Simulation summary

Crystal & Space group & Case & Functional & Result \\
\hline
sodium copper palladium fluoride (Na$_{4}$CuPdF$_{8}$) & P$\bar{1}$, No. 2 & (100) plane strained biaxially by +1.6%, remaining dimensions unchanged & GGA-PBEsol & total magnetic moment per atom 0.07 Bohr magnetons per atom \\
indium bismuth fluoride (InBiF$_{4}$) & Cmmm, No. 65 & - & RPBE & theoretical electronic band gap 1.24 eV \\
V2S3Te & P3m1 & - & r²SCAN+rVV10 & electronic density of states near the Fermi level (within about 0.2 eV) 0.328 states/eV per atom; spin polarization around the Fermi energy -73.33 %; maximum local spin moment 0.980 μB \\
ZnHg$_{4}$S$_{2}$Te$_{3}$ & R3m, No. 160 & - & PET-OMat-S (machine-learned potential) & formation energy per atom -0.18 eV per atom \\